## Cu₂IrMg₃ (No. 164)
rev-vdW-DF2 results
density of states within about 0.4 eV of the Fermi energy: 0.314 states/eV per atom

## RuBa₂O₂Se₂ (No. 12), As substitutional on Se, 25% As doping
B3PW91 results
net spin magnetization integrated over the cell: 3 Bohr magnetons
largest single-site spin moment (m_max): 1.556 Bohr magnetons

## Ni₆Ti₅Mg (No. 12), neutral Ti vacancy (site 1 of 3), 24 atoms/cell
LDA results
density of states within about 0.4 eV of the Fermi energy: 0.970 states/eV per atom

## (010) Pt₃Fe₂ surface (No. 43), film 9.7 angstroms in thickness
r2SCAN results
remark: doubtful: the cells may differ in a second way, such as a distortion that only some of them made, so their differences needn't come from the stated change
density of states within about 0.2 eV of the Fermi energy: 0.738 states/eV per atom
spin polarization around the Fermi energy: -59.25 %
largest single-site spin moment (m_max): 3.343 Bohr magnetons